Crystal	Space group	Case	Method	Result
NiCu	Pm$\bar{3}$m, no. 221	-	HISS	DOS near E$_F$ (about ±0.2 eV) 0.536 states/eV per atom; spin polarisation near the Fermi level -62.09 %; maximum atom-resolved spin moment 0.887 Bohr magnetons
Gd3AlC	Pm-3m	-1.2% biaxial strain in the (001) plane	DFT (r2SCAN)	DOS near E$_F$ (about ±0.2 eV) 0.476 states/eV per atom; spin polarisation near the Fermi level -26.15 %; maximum atom-resolved spin moment 7.023 Bohr magnetons; strain energy 3.817 meV atom⁻¹; average in-plane normal stress (+ tensile, − compressive) -2.174 GPa